DFT results

At the derived from VASP (r2SCAN) and from the RPA on formation and cohesion (on r2SCAN's orbitals) level, B31 rhodium germanide shows an absolute difference between the RPA and DFT formation energies of 0.031 eV atom⁻¹.
At the derived from ABINIT (r2SCAN) and from the RPA on formation and cohesion (on r2SCAN's orbitals) level, B2 lead sulfide shows an absolute difference between the RPA and DFT formation energies of 0.001 eV atom⁻¹.
According to derived from our DFT code (r2SCAN) and from the RPA on formation and cohesion (on r2SCAN's orbitals), Nb3GaC [Cmcm] has an absolute difference between the RPA and DFT formation energies of 0.008 eV atom⁻¹.
According to derived from our DFT code (r2SCAN) and from the RPA on formation and cohesion (on r2SCAN's orbitals), Ag8Se [I4/mmm] has an absolute difference between the RPA and DFT formation energies of 0.00 eV atom⁻¹.
At the derived from our DFT code (r2SCAN) and from the RPA on formation and cohesion (on r2SCAN's orbitals) level, PdMg2Ca [Cmcm, no. 63] shows an absolute difference between the RPA and DFT formation energies of 0.016 eV atom⁻¹.
At the derived from our DFT code (r2SCAN) and from the RPA on formation and cohesion (on r2SCAN's orbitals) level, V7Ta3Si6 [P-62m, no. 189] shows an absolute difference between the RPA and DFT formation energies of 0.086 eV atom⁻¹.
At the derived from our DFT code (r2SCAN) and from the RPA on formation and cohesion (on r2SCAN's orbitals) level, rock-salt CaO [Fm-3m] shows an absolute difference between the RPA and DFT formation energies of 0.021 eV atom⁻¹.
At the derived from our DFT code (r2SCAN) and from the RPA on formation and cohesion (on r2SCAN's orbitals) level, dititanium nitride (Ti2N) [P-31m, no. 162] shows an absolute difference between the RPA and DFT formation energies of 0.141 eV atom⁻¹.
At the derived from VASP (r2SCAN) and from the RPA on formation and cohesion (on r2SCAN's orbitals) level, Li6AgCd2 [R-3m] shows an absolute difference between the RPA and DFT formation energies of 0.039 eV atom⁻¹.
At the derived from VASP (r2SCAN) and from the RPA on formation and cohesion (on r2SCAN's orbitals) level, ZnCu3Mg2 [P6_3/mmc, no. 194] shows an absolute difference between the RPA and DFT formation energies of 0.02 eV atom⁻¹.
At the derived from our DFT code (PBEsol) and from the RPA on formation and cohesion (on r2SCAN's orbitals) level, ZrTiCr4 [P-3m1] shows an absolute difference between the RPA and DFT formation energies of 0.014 eV atom⁻¹.
At the derived from VASP (r2SCAN) and from the RPA on formation and cohesion (on r2SCAN's orbitals) level, ruthenium monoboride (RuB) [F-43m, no. 216] shows an absolute difference between the RPA and DFT formation energies of 0.17 eV atom⁻¹.
At the derived from VASP (r2SCAN) and from the RPA on formation and cohesion (on r2SCAN's orbitals) level, corundum-type indium oxide shows an absolute difference between the RPA and DFT formation energies of 0.017 eV atom⁻¹.
At the derived from VASP (r2SCAN) and from the RPA on formation and cohesion (on r2SCAN's orbitals) level, CaNi4In6 [I-42m] shows an absolute difference between the RPA and DFT formation energies of 0.032 eV atom⁻¹.
According to derived from our DFT code (r2SCAN) and from the RPA on formation and cohesion (on r2SCAN's orbitals), Sc2LiO3 [C2/m, no. 12] has an absolute difference between the RPA and DFT formation energies of 0.03 eV atom⁻¹.
At the derived from our DFT code (r2SCAN) and from the RPA on formation and cohesion (on r2SCAN's orbitals) level, InAu3Ag [P2_1/m, no. 11] shows an absolute difference between the RPA and DFT formation energies of 0.012 eV atom⁻¹.